Computed values

Ta3TiC2 (space group P-3m1) by r2SCAN → density of states within about 0.4 eV of the Fermi energy 0.531 states/eV per atom, highest phonon frequency at q = 0 for the cell used in the calculation 698.0 cm^-1, formation energy referenced to the P3̄m1 phases of Ti₂C and Ta₂C -4.272 meV per atom
Zr₄NiCo (space group I422) by MACE-MPA-0 (machine-learned potential) → lowest ω_opt(Γ) (< 0 if imaginary) 87.18 cm^-1
ZrRhPtAu (space group Pmmm) by WC+SOC → density of states within about 0.2 eV of the Fermi energy 0.126 states/eV per atom
FrRbAg₂Te₂ (space group P3̄m1), +2.25% shear strain between [11-20] and [1-100] by HISS (remark: without LO-TO splitting) → top zone-centre optical mode 133 cm^-1
AgAlSnS₄ (space group I4̄), +1.6% biaxial strain in the (001) plane by HSE06 → computed energy band gap 2.7 eV
LaZnPO (space group R-3m), -4.5% uniaxial strain along [11-20] by HSE03 → volume 18 Å^3/atom
Ta₃Ir₂NiZnAl₂ (space group Amm2) by vdW-DF-cx → density of states within about 0.2 eV of the Fermi energy 0.370 states/eV per atom
V₂Nb₂CN₃ (space group P4mm), on the lattice of Ti2Nb2CN3 by PBEsol → density of states within about 0.2 eV of the Fermi energy 0.740 states/eV per atom
LiRuF₆ (space group P312), +2% biaxial strain in the (11-20) plane by r2SCAN → largest single-site spin moment (m_max) 1.834 Bohr magnetons, E(ε) − E(0) 1.989 meV per atom, ⟨σ_∥⟩ (tension positive) 1.297 GPa
Mg3Sc6Hf2Ti (space group Cmmm) by r2SCAN → ρ 4.503 g/cm^3, average distance from each atom to its closest neighbor 3.131 angstrom, a 4.558 angstrom, b-axis length 13.69 angstrom, unit-cell edge length c 8.835 angstrom, mean separation ⟨d⟩ between hafnium and its 12 closest neighbors 3.155 angstrom
LiSrSb (space group P4/nmm) by PBEsol → elastic modulus C33 47.85 GPa, elastic modulus C44 26.15 GPa, Poisson's ratio (Voigt–Reuss–Hill average) 0.215, longitudinal sound velocity v_l (polycrystalline) 3.957 km s⁻¹, transverse elastic wave velocity in the polycrystal 2.384 km s⁻¹, θ_D from elastic constants 261.6 K
CsNa₂As (space group Fm3̄m) by PET-OMAD-S (machine-learned potential) → bulk modulus K 20 GPa
ZrNbRe2 (space group P4/mmm), +2.25% shear strain between [100] and [001] by r2SCAN → average distance from each atom to its closest neighbor 2.765 angstrom, shortest Zr nearest-neighbour distance 2.828 angstrom, distance from zirconium to the furthest atom in its first coordination sphere 2.871 angstrom
Mn2B (space group I4/mcm) by LDA+SOC → density of states within about 0.2 eV of the Fermi energy 0.828 states/eV per atom
AuScS2 (space group R-3m) by HSE06 → computed minimum direct band gap 3.125 eV, hole effective mass (harmonic mean over directions) 0.421 mₑ
ZrSnO₄ (space group I4₁/a) by r2SCAN → volume 11 Å^3/atom
Pt₂PdGa (space group Fmmm) by r2SCAN+SOC → enthalpy of formation -0.5 eV per atom
Ag2MgGeSe2Te2 (space group C2) by HSE06 → electron band mass 0.13 mₑ
Al₅P₄As (space group I4̄m2) by r2SCAN → bulk modulus K 88 GPa
Hf4AsC2S (space group P-6m2) by MACE-MPA-0 (machine-learned potential) (remark: without LO-TO splitting) → top zone-centre optical mode 424 cm^-1
Zr₂SnS₂Se₄ (space group P3m1), -2.4% uniaxial strain along [11-20] by r2SCAN+D3(BJ) → volume 24 Å^3/atom
YHfB₄ (space group Immm) by LDA → density of states within about 0.2 eV of the Fermi energy 0.207 states/eV per atom
SrZnCdF₆ (space group P312), +2% biaxial strain in the (0001) plane by MN15 → computed minimum direct band gap 8.467 eV, E(ε) − E(0) 2.431 meV per atom, ⟨σ_∥⟩ (tension positive) 1.411 GPa
InAlWO₆ (space group P3̄1c), +2% biaxial strain in the (0001) plane by r2SCAN+D3(BJ)-ATM → E(ε) − E(0) 10.57 meV per atom, ⟨σ_∥⟩ (tension positive) 7.637 GPa